Formula, System, Method, Remark, Result
HCOOH* → CHOH* + O* on Mo(321) precovered with 1.2 C₆H₆/nm², 1.67 nm² cell, r2SCAN+rVV10//rev-vdW-DF2, the same calculation in rev-vdW-DF2 missed its lab check on clean surfaces' barriers, activation barrier from the adsorbed reactant 0.53 eV; reverse activation barrier from the separately adsorbed products 1.72 eV
α-cristobalite SiO2(101) with 4.9 single silanols per nm², "band of the rock of CH2 bonded to two C (the 4th highest in wavenumber of 5 such; one mode per cell) at the reacting site after the step O-H* + Ir(EtCp)(cod) → O-Ir(cod)* + EtCpH (cod = 1,5-cyclooctadiene), 1.6 nm² cell", PBEsol, such values missed their lab check in r2SCAN+rVV10; another conformer than in r2SCAN+rVV10; the product may have lower forms, harmonic wavenumber 670 cm-1
bare Ni(111), "ordered monolayer of the thiol C11H25NS (R-SH → RS* + ½ H2, R = 11-aminoundecyl), 5.5 molecules per nm², 2 per cell", r2SCAN+rVV10 on rev-vdW-DF2 geometries, not checked against measurements, "reaction energy per molecule (from the uncoated surface and the gas, negative if favourable) -2.81 eV; work function of the uncoated surface 5.02 eV"
an N dangling bond (backed by three Ga) with O in place of the N near the interface of Al2O3 on GaN(0001), "1.3 Å into the GaN from interface 2, the N face, (000-1), of GaN against Al2O3", HSE06, one site in one model, "length of the O atom's shortest bond, to Ga (charge state 0) 1.902 Å"